Simulation summary

compound	space group	system	method	remark	result	lab value
orthorhombic ordered SnZr$_{0.5}$Ti$_{0.5}$O$_{3}$	Pmm2, no. 25	+2% [001] uniaxial strain	MACE-MPA-0 (machine-learned potential)	-	cell volume per atom 15.2 Å3/atom	-
rhombohedral Ga$_{7}$P$_{4}$As$_{3}$	R3, no. 146	(0001) in-plane biaxial strain of +1%	GFN1-xTB (tight binding)	-	total energy per atom referenced to zero strain 1.838 meV per atom; average in-plane stress (tensile positive) 1.290 GPa	-
B2 KI	-	(110) in-plane biaxial strain of +0.8%	PBEsol	-	theoretical electronic band gap 3.25 eV	unstrained KI (Fm-3m): band gap 6.34 eV
rhombohedral NbK$_{6}$PSe$_{8}$	R3, no. 146	-	r2SCAN	doubtful	conduction-band effective mass 4.22 m₀	-
Cs2PbHgBr6	P4/mmm	at 6 GPa	PBE	-	near-Fermi-level density of states (DOS, window half-width ≈ 0.2 eV) 0.056 states/eV per atom	-
orthorhombic Al$_{2}$GaP$_{3}$	Imm2, no. 44	in the unit cell of GaAl$_{2}$As$_{3}$	PW91	-	theoretical lowest direct bandgap 1.738 eV	-
SnTiSSe$_{3}$	-	isolated sheet, uniaxial Δa/a$_{0}$ = +1%, with a the shortest lattice vector	PET-OMAD-S (machine-learned potential)	-	lowest zone-centre optic mode frequency (negative when imaginary) 51.41 cm^-1	-
Zr$_{3}$Cl$_{4}$F$_{2}$	-	isolated sheet, uniaxial strain ε$_{yy}$ = -0.75%, y in-plane and ⊥ shortest lattice vector	PW91	-	theoretical lowest direct bandgap 1.254 eV	-
tetragonal Bi$_{2}$GaTl	P4/mmm, no. 123	in the unit cell of TlInBi$_{2}$	SCAN	-	near-Fermi-level density of states (DOS, window half-width ≈ 0.2 eV) 0.441 states/eV per atom	-
cubic SiC$_{7}$	P$\bar{4}$3m, no. 215	(001) in-plane biaxial strain of +0.8%	MEAM (force field)	-	total energy per atom referenced to zero strain 1.134 meV per atom; average in-plane stress (tensile positive) 3.768 GPa	-
hexagonal NbMg$_{14}$Ca	P$\bar{6}$m2, no. 187	(0001) in-plane biaxial strain of -0.8%	r²SCAN+D3(BJ)	-	near-Fermi-level density of states (DOS, window half-width ≈ 0.4 eV) 0.559 states/eV per atom; total energy per atom referenced to zero strain 0.930 meV per atom; average in-plane stress (tensile positive) -0.886 GPa	-
rhombohedral PbSiPSb	R3m, no. 160	-	rev-vdW-DF2	-	lowest zone-centre optic mode frequency (negative when imaginary) 42.09 cm^-1	-